Calculated properties

1. Mn6CN2 (space group P-31m), neutral H interstitial, 27-atom cell: PBEsol+DMFT largest screened d-shell local moment in the paramagnetic phase 2.241 μB, maximum short-time (τ = 0) d-shell moment 2.844 μB
2. V2Pt9Au (space group No. 123), neutral platinum vacancy defect (Va_Pt) (site 3 of 4), periodic cell with 24 atoms: PBEsol+DMFT largest screened d-shell local moment in the paramagnetic phase 0.687 μB, maximum short-time (τ = 0) d-shell moment 1.960 μB